First-principles data

BEEF-vdW run on Ga2AsSb (space group Cm) finished: calculated energy separation between the highest filled and lowest empty states = 0.000 eV
PBEsol+D3 run on ilmenite-type ZnSnO3 (space group R-3, rhombohedral), phosphorus on the zinc site, 12.5% P doping finished: calculated energy separation between the highest filled and lowest empty states = 0.000 eV
DD-r2SCANH run on Ca2AsH (space group Cmcm, orthorhombic), neutral arsenic vacancy, supercell size: 32 atoms finished: calculated energy separation between the highest filled and lowest empty states = 0.735 eV, total magnetization of the cell = 1 μB, maximum atom-resolved spin moment = 0.051 μB
r2SCAN-L run on Hg5ZnSeTe5 (space group P1, triclinic), bismuth on the tellurium site (site 4 of 5), sublattice concentration 1/15 finished: calculated energy separation between the highest filled and lowest empty states = 0.000 eV
M08-SO run on MgPbSSe (space group P-6m2, hexagonal), antimony on the sulfur site (next to 6 Mg), sublattice concentration 1/8 finished: calculated energy separation between the highest filled and lowest empty states = 2.434 eV, total magnetization of the cell = 1 μB, maximum atom-resolved spin moment = 0.478 μB
r2SCAN+D3(BJ) run on In8P3Sb5 (space group Cm), Si substituting for In (site 5 of 8), 1 in 24 finished: calculated energy separation between the highest filled and lowest empty states = 0.000 eV
r2SCAN+D3(BJ)-ATM run on CaScAsO (space group Pmma), P substituting for O, 1 in 8 finished: calculated energy separation between the highest filled and lowest empty states = 0.000 eV
DFT-PBEsol run on Ga4AsSb3 (space group P-4m2, tetragonal), lead on the gallium site (next to 2 As and 2 Sb), sublattice concentration 1/16 finished: calculated energy separation between the highest filled and lowest empty states = 0.000 eV
r2SCAN+D3(BJ) run on InSbSSe2, neutral indium vacancy in a sheet, supercell size: 35 atoms finished: calculated energy separation between the highest filled and lowest empty states = 0.000 eV
DFT-PBEsol run on Ba2CuBiO6 (space group I4/mmm, tetragonal), gold on the copper site, sublattice concentration 1/4 finished: calculated energy separation between the highest filled and lowest empty states = 0.126 eV
r2SCAN+D4 run on Ga4Al4Te3Se5 (space group P3m1), Cl substituting for Se (site 2 of 5), 1 in 20 (remark: doubtful: the moment doesn't fit the electron count, so bands are partly filled on this k-mesh) finished: calculated energy separation between the highest filled and lowest empty states = 0.000 eV
BEEF-vdW run on Ga6Al2P7Sb (space group P1, triclinic), magnesium on the aluminum site (next to 2 P and 2 Sb), sublattice concentration 1/4 finished: calculated energy separation between the highest filled and lowest empty states = 0.000 eV
DFT-PBEsol run on Ga5AlSb6 (space group Pm), neutral Ga-on-Sb antisite (site 3 of 6), 24-atom cell finished: calculated energy separation between the highest filled and lowest empty states = 0.000 eV
DFT (r2SCAN) run on YFe4P11Se (space group Cm, monoclinic) finished: calculated energy separation between the highest filled and lowest empty states = 0.164 eV
optPBE-vdW run on In4GaN5 (space group R3m, rhombohedral) finished: calculated energy separation between the highest filled and lowest empty states = 0.000 eV
hybrid DFT (HSE06) run on SrHOBr (space group C2/m, monoclinic), nitrogen on the oxygen site, sublattice concentration 1/8 finished: calculated energy separation between the highest filled and lowest empty states = 2.716 eV, total magnetization of the cell = 1 μB, maximum atom-resolved spin moment = 0.279 μB
GW (G0W0 from r2SCAN) run on demicheleite-(Cl) (BiSCl) (space group Pnma), Ge substituting for Bi, 1 in 8 finished: calculated energy separation between the highest filled and lowest empty states = 1.595 eV
SCAN+rVV10 run on Cd3Hg4ZnTe8 (space group Pm, monoclinic), neutral tellurium antisite on the mercury site (site 2 of 4), supercell size: 32 atoms finished: calculated energy separation between the highest filled and lowest empty states = 0.197 eV
r2SCAN+rVV10 run on SnGeO2 (space group P4/nmm, tetragonal), neutral germanium self-interstitial, supercell size: 32 atoms finished: calculated energy separation between the highest filled and lowest empty states = 0.000 eV
hybrid DFT (HSE06) run on Ga8As5Sb3 (space group Pmm2, orthorhombic), neutral arsenic antisite on the gallium site (site 1 of 6), supercell size: 32 atoms finished: calculated energy separation between the highest filled and lowest empty states = 0.000 eV
hybrid DFT (HSE06) run on Al2SiTe (space group I-42d), Ge substituting for Al, 1 in 16 finished: calculated energy separation between the highest filled and lowest empty states = 0.000 eV
SG4 run on Cd3SSeTe (space group P63mc), P substituting for S, 1 in 6 finished: calculated energy separation between the highest filled and lowest empty states = 0.000 eV
DFT (LDA) run on Ga6PAs4Sb (space group Pmm2, orthorhombic), neutral antimony antisite on the gallium site (site 3 of 6), supercell size: 24 atoms finished: calculated energy separation between the highest filled and lowest empty states = 0.000 eV
r2SCAN+D3(BJ)-ATM run on Sn2Pt2S5Se3 (space group Pm, monoclinic), antimony on the sulfur site (site 2 of 5), sublattice concentration 1/10 finished: calculated energy separation between the highest filled and lowest empty states = 0.000 eV